Calculated properties

With DFT (r2SCAN), we obtain for Rb2SnHg2Te4 (space group C2/m) (remark: without LO-TO splitting) a top optical phonon of 141 cm⁻¹.

With GFN1-xTB (tight binding), we obtain for Bi3AsSe6 (space group R3m) (remark: without LO-TO splitting) a top optical phonon of 242 cm⁻¹.

With HSE06+D3, we obtain for LaFBrI (space group R3m) (remark: without LO-TO splitting) a top optical phonon of 280 cm⁻¹.

Calculations on KTaO3 (KTO) (space group R-3) with DFT (r2SCAN) (remark: without LO-TO splitting) yield a top optical phonon of 791 cm⁻¹. As measured, KTaO3 (phase not stated) has a highest zone-centre phonon of 830 cm⁻¹ (80 K, LO4 mode, differential Raman).

With MACE-MPA-0 (machine-learned potential), we obtain for MnFe2Pt (space group R-3m) (remark: not the ground state; without LO-TO splitting) a top optical phonon of 199 cm⁻¹.

With DFT (PBEsol), we obtain for LaRhGe (space group P4/nmm) (remark: without LO-TO splitting) a top optical phonon of 223 cm⁻¹.

With MEAM (force field), we obtain for Ti3Pt (space group Pm-3n) (biaxial ε∥ = +1%, (111) plane) (remark: without LO-TO splitting) a top optical phonon of 368 cm⁻¹.

With PET-MAD-S 1.6 (machine-learned potential), we obtain for KClF2 (space group P63/mmc) (remark: without LO-TO splitting) a top optical phonon of 510 cm⁻¹.

Calculations on TaCu2Al (space group Fm-3m) with DFT (PBEsol) (remark: without LO-TO splitting) yield a top optical phonon of 271 cm⁻¹.

Calculations on Sc4GaN5 (space group Immm) with DFT (r2SCAN) (remark: without LO-TO splitting) yield a top optical phonon of 676 cm⁻¹.

With DFT (PBEsol), we obtain for Ba2NaIn (space group Fm-3m) (remark: without LO-TO splitting) a top optical phonon of 130 cm⁻¹.

Calculations on Li3YSc2S3Te3 (space group P31m) (biaxial ε∥ = -0.8%, (10-10) plane) with PET-OMAD-S (machine-learned potential) (remark: without LO-TO splitting) yield a top optical phonon of 398 cm⁻¹.